According to r²SCAN+rVV10, monolayer WSi2N4 on Sc(10-10) has an unrelaxed interfacial cleavage energy of 0.380 J m-2, an interfacial spacing of 2.657 Å, a WF of the contact of 3.662 eV and a change in E_vac after adding the 2D layer of -0.745 eV.

At the r²SCAN+rVV10 level, Fm-3m Al(100) on Fm-3m ThGe(100) shows a work of separation of 1.74 J m-2, a shortest interatomic distance across the interface of 2.53 Å and a contact potential difference of 0.55 eV.